Q: What does r²SCAN+rVV10 give for polar orthorhombic (Pca21) HfO2 with La on 3.12% of the cation sites, Y on 3.12% of the cation sites and compensating vacancies on 1.56% of the O sites (stress-free, one quasi-random Hf30LaYO63 cell, uniform polarization reversal through the tetragonal structure) (remark: this method missed its lab check; the tetragonal structure is distorted; real films switch at far lower fields)?
A: The ideal coercive field from the steepest point of the switching energy profile, forward is 17.0 MV/cm and the theoretical intrinsic coercivity from the steepest slope of the polarization-reversal path, backward is 13.2 MV/cm.

Q: What does a mean-field microkinetic model on r²SCAN+rVV10//rev-vdW-DF2 (worse than guessing on published processes) give for thermal ALD of Rh on Rh(211) from Rh(hfac)(CO)2, then B2H6 (doses: 10 Pa for 2 s then 100 Pa for 10 s, with 5 s purges, hfac: hexafluoroacetylacetonate) (remark: this model missed its lab check; every site acts as a step edge in the model; the precursor already loosens a ligand as it lands; the model has no sink for the precursor's carbon, so any that stays limits growth; saturation is unsure, as dense layers rebuild the surface; the slab's lower magnetic state isn't used; no growth of Rh, with solid B favoured; that may be false, as this functional puts deposition too far uphill)?
A: The net per-cycle Rh growth at 200 °C is 0.00 atoms/nm², the net per-cycle Rh growth at 300 °C is 0.00 atoms/nm² and the net per-cycle Rh growth at 400 °C is 0.00 atoms/nm².

Task: estimate the HSE06 on r²SCAN geometries result for an In atom (bonded to 5 O; 3.19 Å from the defect) at an O vacancy (charge +2; the missing O was bonded to 2 In, 1 Ga and 1 Zn; nearest metals In at 2.1 Å, Ga at 2.2 Å, In at 2.3 Å, Zn at 2.6 Å and In at 3.2 Å) in amorphous mixed oxide of indium, gallium and zinc in the atomic proportions 2:3:1 (remark: such values missed their lab check, which had only other elements; a learned potential made the glass).
Answer: ¹¹⁵In C_Q 256 MHz

Q: What does HSE06 ΔSCF on r²SCAN+rVV10 geometries give for an Al atom (in C4H10AlO; bonded to O and C, and to Ge of the surface) of reacted AlMe2(OiPr) (split into C4H10AlO (on Ge and Si) and CH3 (on Si)) on pristine Si$_{0.5}$Ge$_{0.5}$(100) with buckled dimers in a p(2×2) arrangement (coverage 0.82 × 10¹⁴ cm⁻²) (remark: not checked against measurements; one random arrangement of the alloy; other products may be lower)?
A: The Al 2p3/2 XPS chemical shift with respect to Al bound to O and 2 C in gas-phase dimethylaluminium isopropoxide is -0.31 eV.

Task: estimate the PBEsol on rescaled r²SCAN geometries result for the V_Al–I complex in nickel monoaluminide (NiAl) (Pm$\bar{3}$m) (I coordination: 8 Ni + 6 Al, incl. E$_{f}$ of the Al vacancy, μ_I from I2(g), μ_Al from elemental Al) (remark: not checked against measurements).
Answer: solution energy without ZPE correction 4.30 eV and ZPE-corrected solution energy (ZPE from r2SCAN) 4.32 eV

Q: What does LAK on r²SCAN geometries give for an O atom (bonded to 4 Zn; 1.65 Å from the defect) at interstitial H (charge +1; as a hydroxyl; nearest metals Ga at 2.4 Å, Zn at 2.6 Å, Zn at 2.6 Å, Ga at 2.6 Å and Zn at 2.7 Å) in amorphous Ga-Zn-O with Ga:Zn = 1:1 (remark: such values missed their lab check; a learned potential made the glass)?
A: The ¹⁷O quadrupole coupling C_Q (eQV_zz/h) is 2.34 MHz.

Q: What does DFT-r2SCAN give for a pair made of a H interstitial and Sr replacing Hf in monoclinic hafnium dioxide (energetically preferred configuration in each charge state) (remark: the pair may not be bound; not checked against measurements)?
A: The lowest diagonal component of the elastic dipole tensor in its principal axes, for charge state -3 and a Fermi level at the valence band edge (positive if it swells the crystal) is 17.8 eV, the elastic dipole P$_{mid}$ (intermediate eigenvalue, positive for outward expansion of the crystal), charge -3, E$_{F}$ = VBM is 19.4 eV and the highest elastic dipole principal value for the defect with charge -3, Fermi level at the top of the valence band (expansion positive) is 31.0 eV.

Q: What does DFT-r2SCAN give for a single interstitial Mo atom in a-HfAl$_{2}$O$_{5}$ (charge state +5, E$_{F}$ at midgap, averaged over the lowest-energy site of each cell) (remark: not checked against measurements; a learned potential made the glass)?
A: The solution energy referenced to the isolated Mo atom is -2.44 eV.

Task: estimate the PBEsol + defect scattering theory result for a pair made of an Al vacancy and a C interstitial in Al$_{2}$La (Fd$\bar{3}$m) (remark: not checked against measurements; probably only metastable against splitting into two defects).
Answer: residual resistivity increase per at.% of defects, dilute limit 44.0 μΩ cm per at.%

Q: What does RPBE give for diffusion of the interstitial O along the coincidence interface of RuAl(110) with Ti-terminated TiN(111) (13:21 lattice match, 11.3° rotation, strains of 1.7% and -1.2% in TiN) (remark: the same calculation in r2SCAN missed its lab check; an idealized interface)?
A: The defect segregation energy with respect to bulk RuAl (negative = bound) is -2.27 eV.

Task: estimate the DD-PBE0 on HSE06 geometries result for In on Ge's site next to a vacancy of Ge in diamond-cubic Ge (Fd-3m) (at the measured lattice, charge -2, spin 1/2, about C2h symmetry, nucleus: Ge with 4 Ge at 2.44 to 2.46 Å, 2.46 Å from the atom with the most spin, mean of 4 alike) (remark: probably depends on the cell's size; sensitive to the k-mesh).
Answer: ∫(ρ↑ − ρ↓) dV over the atom's Voronoi cell 0.021 electrons

Task: estimate the DFT-r2SCAN result for a Ga atom (bonded to 5 O at 1.90 to 2.02 Å) in amorphous Ga$_{2}$O$_{3}$ (pristine, quenched model 6) (remark: such values missed their lab check; a learned potential made the glass; the sign means little, as η is near 1).
Answer: ⁷¹Ga QCC (C_Q) -18.5 MHz and asymmetry η$_{Q}$ of the quadrupole coupling tensor 0.96

Q: What does RPBE//rev-vdW-DF2 give for Al(C2H5)2Cp adsorbed on Al-terminated Ni2Al3(10-11) (remark: the same calculation in rev-vdW-DF2 missed its lab check; an adsorbate's ring lies on the surface, and has nearly left its metal; some starts fell apart, so it may be short-lived)?
A: The formation energy (against Al(C2H5)2Cp(g)) is -0.53 eV and the E$_{form}$ (ref. Al(s), CH$_{4}$(g), H$_{2}$(g)) is 9.21 eV.

Task: estimate the DFT-r2SCAN result for an O atom (bonded to 1 In and 2 Ga at 1.81 to 2.19 Å) in amorphous In-Ga-Zn oxide (In:Ga:Zn = 1:1:2) (defect-free, quenched sample 8) (remark: such values missed their lab check; a learned potential made the glass).
Answer: ¹⁷O quadrupole coupling C_Q (eQV_zz/h) 5.64 MHz and asymmetry η$_{Q}$ of the quadrupole coupling tensor 0.47

Q: What does DFT-r2SCAN give for vanadium replacing Ti in tetragonal strontium titanium oxide (charge state +1) (remark: such values missed their lab check)?
A: The initial-state ΔBE(O 1s) vs. defect-free crystal (single atom at r = 4.4 Å from defect center) is 0.08 eV.

Q: What does DFT-HSE06 give for a pair made of F replacing C and a C antisite on the Si site in 4H-carborundum (4H polytype, charge 0, spin 1/2, on the hexagonal site of Si and the quasi-cubic site of C, about Cs symmetry, nucleus: C with 1 C at 1.57 Å and 3 Si at 1.90 to 1.95 Å, 1.57 Å from the atom with the most spin, mean of 2 alike)?
A: The smallest-magnitude principal value of the ¹³C hyperfine tensor is -15.4 MHz, the principal ¹³C hyperfine coupling constant of intermediate magnitude is -19.9 MHz, the principal ¹³C hyperfine coupling constant of largest magnitude is -21.9 MHz and the part of the ¹³C hyperfine constant a$_{iso}$ due to core-electron spin polarization is 1.06 MHz.

Task: estimate the HSE06 on r²SCAN geometries result for an O atom (bonded to 3 In and 1 Ga; 3.70 Å from the defect) at interstitial H (charge +1; as a hydroxyl; nearest metals Ga at 2.5 Å, In at 2.5 Å, Ga at 2.7 Å, In at 2.7 Å and Ga at 3.0 Å) in amorphous In-Ga-O with In:Ga = 3:1 (remark: such values missed their lab check; a learned potential made the glass; includes a lasting rearrangement of the glass).
Answer: ¹⁷O quadrupole coupling C_Q (eQV_zz/h) 3.07 MHz

Task: estimate the r²SCAN-D4//ωB97X-D3(BJ) result for the gas-phase dissociative ionization e⁻ + SeMe(NiPr2) → Se(NiPr2) + CH3⁺ + 2 e⁻ (remark: not checked against measurements).
Answer: thermochemical threshold at 0 K 12.01 eV

Q: What does PBEsol on HSE06 geometries give for a pair made of Y replacing Zr and Y replacing Zr in ordered Hf$_{0.5}$Zr$_{0.5}$O$_{2}$ (Pc) (polar orthorhombic phase, Hf and Zr in alternate (001) planes, charge -1, spin 1/2, about C1 symmetry, nucleus: Y with 8 O at 2.15 to 3.05 Å, part of the defect, 2.4 Å from the atom with the most spin) (remark: this charge is never the stable one; the isotropic part lacks core polarization)?
A: The isotropic HFCC of ⁸⁹Y is 0.84 MHz and the A$_{dip}$(⁸⁹Y) (A∥ = A$_{iso}$ + 2A_dip) is -0.60 MHz.

Task: estimate the LAK with a full core hole on r²SCAN geometries result for an O atom (neighbours Ga at 1.79 Å (which has 4 O), Zn at 1.92 Å (3 O), Zn at 1.93 Å (4 O); 2.71 Å from the defect) at an O vacancy (charge 0; the missing O was bonded to 1 Ga and 2 Zn; nearest metals Ga at 1.6 Å, Zn at 1.6 Å, Zn at 1.7 Å, Zn at 3.2 Å and Ga at 3.3 Å) in amorphous Ga-Zn-O with Ga:Zn = 1:5 (broadening width 1 eV, energies corrected to reproduce the experimental peak in ZnO) (remark: not checked against measurements; a learned potential made the glass).
Answer: O K-edge peak absorption cross section (single peak) 1.10 Mb

Q: What does DFT (LDA) give for Y,W co-doped antipolar orthorhombic Pbca HfO$_{2}$ with 12.5% Y and 6.25% W on the cation sites (zero external stress, random alloy modelled by one Hf$_{26}$Y$_{4}$W$_{2}$O$_{64}$ SQS) (remark: not checked against measurements)?
A: The minimum pseudocubic lattice parameter is 4.980 Å, the median of the three pseudocubic lattice parameters is 5.030 Å and the longest pseudocubic lattice constant is 5.197 Å.

Task: estimate the G0W0@ωB97X-D3(BJ)//ωB97X-D3(BJ) result for gaseous IrCl2Br2 (name: dibromodichloroiridium) (remark: not checked against measurements; a ground state's spin is unsure).
Answer: binding energy of occupied level 1 counted down from the HOMO, degenerate levels counted once 9.5 eV, binding energy of occupied level 2 counted down from the HOMO, degenerate levels counted once 9.6 eV, binding energy of occupied level 3 counted down from the HOMO, degenerate levels counted once 9.8 eV, binding energy of occupied level 4 counted down from the HOMO, degenerate levels counted once 9.8 eV, binding energy of occupied level 5 counted down from the HOMO, degenerate levels counted once 10.0 eV and binding energy of occupied level 6 counted down from the HOMO, degenerate levels counted once 11.1 eV

Task: estimate the DFT-HSE06 result for Te replacing O in bixbyite indium sesquioxide (Ia$\bar{3}$) (total magnetic moment 1 μB for q = +3 and 0 μB for q = +2, metastable configuration at q = +2) (remark: it has rearranged away from the named sites; one charge is never the lowest (negative U); the host also self-traps holes; such values missed their lab check).
Answer: emission bandwidth at 0 K for hole capture by a center of charge +2 0.39 eV

Task: estimate the r²SCAN+rVV10 on rescaled rev-vdW-DF2 geometries result for one I atom filling a single Si vacancy 2.6 Å beneath the Si/Ti-terminated (0001) facet of Ti$_{5}$Si$_{3}$ (remark: the same calculation in rev-vdW-DF2 missed its lab check on pure metals; the slab may have a lower magnetic state; reference state: run without spin, though it may be magnetic).
Answer: segregation energy ΔE$_{seg}$ referenced to a like site 5.1 Å beneath the surface (negative values favour this site) -0.04 eV

Task: estimate the DFT-r2SCAN result for Sn substituting for Au at the Σ9 (221)[1$\bar{1}$0] symmetric tilt grain boundary in fcc Au (one Sn atom per 0.51 nm² of GB area, tension normal to the GB at 0 K, lateral lattice parameters fixed, 76-site bicrystal, minimum width 5.8 Å, GB spacing 13 Å, strain relative to the length of the clean bicrystal).
Answer: d_Au–Au, most-stretched bond, at σ$_{max}$ 3.69 Å, radius of the largest void at peak stress, measured to the nearest nucleus 2.4 Å and maximum relative lateral slip of neighbor atoms at the stress maximum 0.4 Å

Task: estimate the TASK result for B on Si's site with added H near the interface of nitrided SiO2 on 4H-SiC(11-20) (d = 1.9 Å into 4H-SiC from interface 1) (remark: one site in one model; shallow levels aren't counted).
Answer: stable charge state q for all Fermi levels in the 4H-SiC gap 0.00 e

Task: estimate the DD-r²SCAN + one-dimensional multiphonon theory with HSE06 coupling result for Bi replacing Al in rhombohedral perovskite lanthanum aluminum oxide (net magnetization 0 μB (q = +2), 1 μB (q = +1)) (remark: one charge is never the lowest (negative U); other routes probably dominate; such values missed their lab check badly, and real capture can be far faster).
Answer: electron trapping cross-section at 300 K, direct multiphonon mechanism, trap charge +2 before capture 6.8e-20 cm²

Q: What does r²SCAN on HSE06 geometries give for a pair made of Zr replacing Al and Ca replacing Al in sapphire (aluminium oxide) (charge +2, spin 1, about C1 symmetry, nucleus: Al with 6 O at 1.80 to 2.19 Å, 2.19 Å from the atom with the most spin) (remark: the isotropic part lacks core polarization)?
A: The ²⁷Al Fermi contact coupling A$_{iso}$ is -8.82 MHz and the b(²⁷Al) = (A$_{∥}$ − A$_{iso}$)/2 is 0.19 MHz.

Q: What does HSE06 on r²SCAN geometries give for an O atom (bonded to 2 Ga and 2 Zn; to 2 Ga and 1 Zn without the defect; 3.92 Å from the defect) at an O vacancy holding two H (charge +2; as one H on metal and a hydroxyl; the missing O was bonded to 2 Ga and 2 Zn; nearest metals Zn at 1.5 Å, Ga at 1.9 Å, Zn at 2.2 Å, Ga at 2.3 Å and Ga at 3.3 Å) in amorphous mixed oxide of indium, gallium and zinc in the atomic proportions 1:3:2 (remark: such values missed their lab check; a learned potential made the glass)?
A: The ¹⁷O quadrupole coupling C_Q (eQV_zz/h) is 2.49 MHz.

Q: What does DFT-HSE06 give for Na replacing In in ordered In$_{0.25}$Al$_{0.75}$As (P$\bar{4}$3m) (atomically ordered alloy, each species in equilibrium with its pure elemental phase) (remark: not checked against measurements)?
A: The energy of defect formation with the Fermi level at the gap centre is 1.85 eV, the favored charge state for the Fermi level at the gap center is -2 e, the ΔE$_{f}$(q = 0) with the Fermi energy at the VBM is 2.58 eV and the ΔE$_{f}$(q = -2) with the Fermi energy at the VBM is 4.00 eV.

Q: What does r²SCAN+rVV10 give for the band of the bend of OH bonded to Si (one mode per cell) at the reacting site after the step O-H* + O-SiMe2(NMe2)* → (O)2SiMe2* + HNMe2 (earlier: SiMe2(NMe2)2 binds at O-H and loses NMe2 as HNMe2) on amorphous SiO2 with 4.1 OH per nm² (1.5 nm² cell) (remark: one small patch, and a learned potential made the glass; the product may have lower forms)?
A: The contribution of the assigned motion to the band is 62 %.

Task: estimate the r²SCAN + T-matrix and Boltzmann transport result for Gd on Ga's site in ZnInGaO4 (R3m) (ordered model, neutral, averaged over directions) (remark: this method missed its lab check; the real, disordered material conducts heat much less well).
Answer: 300 K lattice thermal conductivity at a defect density of 1E17 cm-3 24.0 W/mK, phonon heat conductivity for 1 × 10¹⁸ defects per cubic centimetre at 300 K 23.9 W/mK, κ$_{L}$ at 300 K with 1 × 10¹⁹ defects/cm³ 23.1 W/mK, phononic thermal conductivity at 300 K with 1 × 10²⁰ defects per cubic centimeter 19.1 W/mK and lattice thermal conductivity at 300 K for a defect concentration of 1 × 10²¹ cm⁻³ 11.6 W/mK